When La3Ba2As3S2 (space group I4/mmm, tetragonal) is calculated with r2SCAN+rVV10, the formation energy from the elements is -2.05 eV per atom.

When Ga4SbAs3 (space group P-43m, cubic) is calculated with r2SCAN+rVV10, the formation energy from the elements is -0.35 eV per atom.